r²SCAN gives Sn₃Y₃Zr₂ [P6₃/mcm, No. 193] a formation enthalpy of -0.76 eV/atom.